Within DFT-HSE06, a (11-20)-oriented rhombohedral CaSc2TiO6 surface (R3, no. 146) (2 O termination above O, from the bulk band edges) is found to have an electron affinity of 1.95 eV.

Within r²SCAN with HSE06 band edges, a substitutional magnesium impurity at the lanthanum site in LaSiBO5 stillwellite (P31, no. 144) (remark: further charges may be stable) is found to have a zero phonon line (electron capture at charge 0) of 5.53 eV, a relaxation energy (electron capture at charge 0) of 1.54 eV, a mean phonon energy (electron capture at charge 0) of 102 meV, a classical barrier to nonradiative capture (electron capture at charge 0) of 2.58 eV, an emission peak if radiative (electron capture at charge 0) of 3.99 eV and an emission width at 300 K (electron capture at charge 0) of 0.95 eV.

A substitutional aluminum impurity at the germanium site in orthorhombic germanium diselenide (Fdd2, no. 43) (position 8a, x/a = 0, y/b = 0, z/c = 0) was studied in r²SCAN+rVV10 with HSE06 band edges (remark: further charges may be stable), where its zero phonon line (electron capture at charge 0) equals 1.72 eV, its relaxation energy (electron capture at charge 0) equals 0.32 eV, its mean phonon energy (electron capture at charge 0) equals 29 meV, its classical barrier to nonradiative capture (electron capture at charge 0) equals 1.51 eV, its emission peak if radiative (electron capture at charge 0) equals 1.40 eV and its emission width at 300 K (electron capture at charge 0) equals 0.32 eV.

Within DFT-HSE06, Ni on Zn's site in zinc-blende ZnSe (F-43m) is found to have an emission width at 300 K (hole capture at charge -1) of 0.26 eV.

Within DFT-r2SCAN, a (01-12)-oriented rhombohedral MgRh2SnO6 surface (R3, no. 146) (2 O termination above MgSn and, on the other side, 2 O termination above 2 Rh) is found to have a mean surface energy of 1.57 J/m² and a mean tensile surface stress averaged over directions of 0.5 N/m.

N on S's site in 3R-MoSeS (R3m) (in the growth that favours it most) was studied in r²SCAN+rVV10 with HSE06 band edges, where its formation energy with Fermi level at valence band top (charge 0) equals 1.77 eV and its formation energy with Fermi level at valence band top (charge -1) equals 1.85 eV.

tetragonal Hg2TeSe (I-42d, no. 122) was studied in r²SCAN+rVV10, where its formation energy equals -0.19 eV/atom.

Within DFT-r2SCAN, the (110) surface of Zr4NbGa3 (I4/mcm) (ending in Nb2Ga2 over 2 Zr) is found to have a work function of 4.65 eV.

a (101)-oriented tetragonal Cs3CoBr5 surface (I4/mcm, no. 140) (half a layer of Br termination above Br and Cs, from the bulk band edges) was studied in r²SCAN+U+rVV10, where its ionization potential equals 6.56 eV.

Within r²SCAN with HSE06 band edges, Nb on Ti's site in SrTiO3 (P4mm) (remark: By its imaginary polar vibration the perfect crystal would distort at 0 K, and these numbers are for the undistorted form) is found to have a transition level above valence band (+1/0) of 3.36 eV and a transition level below conduction band (+1/0) of 0.00 eV.

a (010)-oriented monoclinic MnAlTeO6 surface (C2/c, no. 15) (Al termination above 2 O and TeO2) was studied in r²SCAN+U, where its outer atoms move out from slab middle (Al) equals -0.33 Å.

A substitutional nitrogen impurity at the selenium site in monoclinic Ag2In2SeS3 (C2, no. 5) was studied in r²SCAN+rVV10 with HSE06 band edges, where its unpaired electrons (charge 0) equals 1 and its unpaired electrons (charge -1) equals 0.00.

a (11-20)-oriented rhombohedral ScWN3 surface (R3c, no. 161) (half a layer of N termination above half a layer of N and N) was studied in DFT-r2SCAN, where its surface energy equals 1.67 J/m2.

a (010)-oriented orthorhombic SrPdIn2 surface (Cmcm, no. 63) (Sr termination above 2 In) was studied in DFT-r2SCAN, where its tensile surface stress averaged over directions equals 0.4 N/m.

Within r²SCAN with HSE06 band edges, the samarium vacancy in double perovskite Sr2SmSbO6 (optimal growth conditions for forming the defect) is found to have a formation energy with Fermi level at valence band top (charge +3) of 1.41 eV, a formation energy with Fermi level at valence band top (charge +2) of 2.49 eV, a formation energy with Fermi level at valence band top (charge +1) of 3.57 eV, a formation energy with Fermi level at valence band top (charge 0) of 4.83 eV, a formation energy with Fermi level at valence band top (charge -2) of 7.46 eV and a formation energy with Fermi level at valence band top (charge -3) of 9.25 eV.

orthorhombic VBi (Pmma, no. 51) was studied in r²SCAN+rVV10, where its volume equals 22.9 Å³/atom.

Within DFT-r2SCAN, the (0001) surface of Hf5Si3N (P63/mcm) (ending in Hf3Si3 over Hf2N) is found to have a work function of 4.19 eV.

Within DFT-r2SCAN, the (010) surface of TiGeO4 (Cmmm) (ending in O over TiGeO2, from the bulk band edges) is found to have an ionization potential of 8.18 eV.

Within DFT-r2SCAN, a (111)-oriented cubic CaBe13 surface (Fm-3c, no. 226) (3 Be termination above Ca) is found to have a work function of 3.89 eV.

Within DFT-HSE06, the selenium vacancy in trigonal BaSrZn2O2Se2 (P3m1, no. 156) (position 1a, x/a = 0, y/b = 0, z/c = 0.7) is found to have a transition level above valence band (+2/0) of 1.90 eV, a transition level below conduction band (+2/0) of 1.23 eV, a transition level above valence band (0/-1) of 3.09 eV and a transition level below conduction band (0/-1) of 0.05 eV.

Al on Ge's site in MgGeN2 (I-42d) was studied in r²SCAN with HSE06 band edges (remark: further charges may be stable), where its transition level above valence band (0/-1) equals 0.82 eV and its transition level below conduction band (0/-1) equals 3.14 eV.

Li on Ca's site in NaCa2Si3O8(OH) (P-1) (site 2i at 0.36 0.42 0.15) was studied in r²SCAN with HSE06 band edges (remark: further charges may be stable), where its unpaired electrons (charge 0) equals 1 and its unpaired electrons (charge -1) equals 0.00.

a (131)-oriented orthorhombic BaMnO2Se surface (Cmcm, no. 63) (MnO termination above O) was studied in DFT-r2SCAN, where its surface energy equals 0.39 J/m2.

Within DFT-r2SCAN, a (101)-oriented orthorhombic Co5Ga6 surface (Immm, no. 71) (half a layer of Co termination above 2 Ga) is found to have a work function of 4.30 eV.